DFT results

bare Si(100), with buckled dimers (p(2×2)) versus amorphous Si3N4 with 4.3 NH2 and 4.3 NH per nm², initial uptake of AsH3 with no inhibitor, gas-phase precursor at a pressure of 10 Pa
functional: transition-state theory on optB88-vdW//r²SCAN+rVV10 (no better than guessing on published processes)
remark: r2SCAN+rVV10 missed its lab check on sticking probabilities; first steps on ideal surfaces, not a film's selectivity; one patch of a glass that a learned potential made; the limits are for a further step that takes 1 s or no time; the slab has a lower form; this approach missed its lab check on selectivity
lower limit of log10 of the uptake rate on bare Si over that on Si3N4 (400 °C): 7.9
lower limit of log10 of the uptake rate on bare Si over that on Si3N4 (500 °C): 5.3
lower limit of log10 of the uptake rate on bare Si over that on Si3N4 (600 °C): 3.2
upper limit of log10 of the uptake rate on bare Si over that on Si3N4 (400 °C): 14.8
upper limit of log10 of the uptake rate on bare Si over that on Si3N4 (500 °C): 15.6
upper limit of log10 of the uptake rate on bare Si over that on Si3N4 (600 °C): 14.2